Simulation summary

With r²SCAN, we obtain for cubic GaNiMg2 (Fm-3m, no. 225) an E_form of -0.09 eV per atom.
Calculations on tetragonal ordered CsK2Sb0.5P0.5 (P4/mmm, no. 123) with r2SCAN+rVV10 yield an E_form of -0.47 eV per atom.